Calculated properties

r2SCAN run on fluorine substituting for oxygen in amorphous indium zinc oxide with In:Zn = 1:2, charge +1, as a fluoride ion, with F bonded to Zn at 2.01 Å, Zn at 2.04 Å, In at 2.12 Å (remark: a learned potential made the glass) finished: highest defect-mode frequency in the harmonic, fixed-host approximation = 419 1/cm, Bader charge on that F atom = -0.78 e
r²SCAN+rVV10 run on Mo adatom on free-standing O-doped 1H-MoS2 monolayer (one upper-face S replaced by O), at the site of strongest binding finished: m_Hirshfeld(Mo) = 0.00 μ_B, total spin moment M_tot = 0 μ_B